Crystal & Theory & Remark & Result \\
\hline
R-3m SrCN2(01-12) on P43212 Cu2S(100) & r2SCAN+rVV10 & - & work of separation per unit area 0.62 J/m²; shortest interatomic distance across the interface 2.01 Å; potential step due to the interface dipole -1.00 eV \\
Ta contact to In2AsP(001) & r2SCAN with HSE06 band edges & this method failed a lab check: a barrier's change between two contacts on one III–V crystal; this method failed a lab check: a barrier's change between two nitrides or other such compounds on Si or Ge & electron injection barrier 0.07 eV; hole injection barrier 0.68 eV \\
MoSSe/antimonene van der Waals heterostructure & HSE06 with r2SCAN's spin-orbit shift & - & computed energy gap of antimonene 1.466 eV; computed energy gap of MoSSe 1.938 eV \\
Pm-3n V3Sb(100) on Cmc21 Cs2S3(010) & r2SCAN+rVV10 with HSE06 band edges & this method failed a lab check: a barrier's change between two metals on one substrate & electron injection barrier 1.38 eV; hole injection barrier 1.03 eV \\
HfO2(100) (Pca21)/TaN(100) (Fm-3m) & r2SCAN+rVV10 & an idealized interface; this method failed its lab check & inverse areal capacitance of the interface with ions held fixed -0.5 m²/F; interface contribution to EOT (frozen ions) -0.2 Å \\
GaP0.1875As0.8125–Al0.875In0.125P heterointerface on a (001) Al0.875In0.125P substrate & HSE06 + spin-orbit coupling & - & conduction band offset (Al0.875In0.125P relative to GaP0.1875As0.8125) -0.436 eV; valence band offset (GaP0.1875As0.8125 relative to Al0.875In0.125P) 1.001 eV; computed energy gap of GaP0.1875As0.8125 1.637 eV; computed energy gap of Al0.875In0.125P 2.202 eV \\
ScAl3C3(10-12) (P63/mmc)/BP(110) (F-43m) & r2SCAN+rVV10 & - & work of separation per unit area 2.31 J/m²; shortest interatomic distance across the interface 1.66 Å; potential step due to the interface dipole -1.47 eV \\
Pm-3n Mo3Si(100) on I-43d Bi4Ge3O12(100) & r2SCAN+rVV10 & - & shortest interatomic distance across the interface 1.99 Å; potential step due to the interface dipole -0.61 eV \\
ZnSe(110) (F-43m) on top of AlGa3N4(010) (Cm) [wurtzite (11-20)] & r2SCAN+rVV10 with HSE06 band edges & - & valence band offset (ZnSe relative to AlGa3N4) 0.73 eV; conduction band offset (ZnSe relative to AlGa3N4) -0.66 eV \\
monolayer WSe2 with an a-Mg0.6Ga0.4O1.2 overlayer & r²SCAN & a learned potential made the glass; this method failed its lab check & density ρ of the insulating film 3.887 g cm⁻³; ion-clamped dielectric constant of the insulator 3.088 \\
WSi2(001) (I4/mmm)/Ba4Sb2O(001) (I4/mmm) & r2SCAN+rVV10 & this method failed a lab check: work of separation & work of separation per unit area 0.93 J/m² \\
AlSb0.9375As0.0625–GaSb0.9375As0.0625 heterointerface on a (110) GaSb substrate & HSE06 + spin-orbit coupling & - & conduction band offset (GaSb0.9375As0.0625 relative to AlSb0.9375As0.0625) -0.544 eV; valence band offset (AlSb0.9375As0.0625 relative to GaSb0.9375As0.0625) -0.456 eV; computed energy gap of AlSb0.9375As0.0625 1.481 eV; computed energy gap of GaSb0.9375As0.0625 0.481 eV \\
AlN(10-10) (P63mc) on top of Y2GeO5(20-1) (C2/c) & r2SCAN+rVV10 with HSE06 band edges & - & valence band offset (AlN relative to Y2GeO5) 0.99 eV; conduction band offset (AlN relative to Y2GeO5) 0.78 eV \\
RhGa contact to β-Ga2O3(001) & r²SCAN & - & areal energy density of the interface 1.35 J/m² \\
In(101) on TiSi2(001) (C54 structure) & r2SCAN+rVV10 & - & interface separation energy 1.59 J/m²; work of adhesion (capped at twice the metal surface energy) 1.03 J/m²; Young's contact angle 0 °; vertical distance across the interface 2.45 Å \\
Pnnm Ti2Se(100) on Fm-3m KI(100) & r2SCAN+rVV10 with HSE06 band edges & this method failed a lab check: a barrier's change between two metals on one substrate & electron injection barrier 0.67 eV; hole injection barrier 4.04 eV \\